crystal; symmetry; functional; remark; result
Pb₂MgZnS₄; Pmm2; HSEsol; -; calculated electronic band gap 1.24 eV
Ca₂CrO₃Br; P4/nmm; rVV10; not the ground state; "elastic stiffness c33 49.40 GPa; elastic stiffness c44 27.49 GPa; largest on-site spin moment 2.354 Bohr magnetons; Poisson's ratio (Voigt–Reuss–Hill average) 0.228"
K₃Tl₂AuO₂Te; P4̄m2; DFT-HSE06; -; average volume per atom 29.7 Å³ per atom
BaSrZrS₄; P2₁/m; DFT-HSE06; -; "ρ_calc 3.558 g/cc; ⟨dNN⟩ 2.578 Å; a 7.169 Å; unit-cell edge length b 7.043 Å; unit cell dimension c 8.627 Å; lattice angle β of the conventional cell 107.8 deg"